Computed values

InGa₃Al₂N₆ [No. 115], point defect Pb_In, 1 in 4 by PW91 (remark: doubtful: it includes the strain energy of another functional's geometry) => substitution energy 2.3 eV
GaAl3O6 [R3], Ge substituting for Al (site 2 of 3), 1 in 12 by PET-OMat-S (machine-learned potential) => substitution energy 5.2 eV
Al₂PAs [No. 160], point defect N_P, 1 in 7 by SevenNet-l3i5 (machine-learned potential) => substitution energy 0.1 eV
NbMoSe₂Te₂ [No. 187], point defect Ta_Nb, 1 in 4 by r2SCAN+rVV10 => substitution energy 0.1 eV
NiCo2S4 [I41/amd], Mg substituting for Co, 1 in 8 by DFT (r2SCAN) => substitution energy -0.1 eV
Zr₂NbN₃ [No. 164], point defect S_N (next to 6 Zr), 1 in 12 by DFT-PBE => substitution energy 2.4 eV
TiTaAlC [No. 164], point defect Si_Al, 1 in 8 by PET-MAD-S 1.6 (machine-learned potential) => substitution energy -0.1 eV
WOs2Al [Fm-3m], Si substituting for Al, 1 in 8 by DFT-PBE => substitution energy 0.8 eV
SnSiO₄ [No. 20], point defect N_O (site 1 of 2), 1 in 16 by DFT-PBEsol (remark: doubtful: it includes the strain energy of another functional's geometry) => substitution energy 4.9 eV
half-Heusler ScPtSb [F-43m], Ni substituting for Pt, 1 in 8 by DFT (r2SCAN) => substitution energy 1.1 eV
InSb₃Se₂Te₄ [No. 1], point defect P_Se (next to 1 In and 2 Sb), 1 in 6 by PBE+D3(BJ) => substitution energy 1.2 eV
Li₄Zn₄AsP₃ [No. 215], point defect Ag_Zn, 1 in 8 by DFT (r2SCAN) (remark: doubtful: it includes the strain energy of another functional's geometry) => substitution energy 1.2 eV